DFT results

gaseous GaEt2⁺, singlet, cation of: diethylgallium by ωB97X-D3(BJ) → Ga–C distance (center to ligand) 1.922 Å, angle C-Ga-C 179 deg